* Mo2RuB2 [P4/mbm]: r2SCAN meta-GGA theoretical band-gap energy 0.00 eV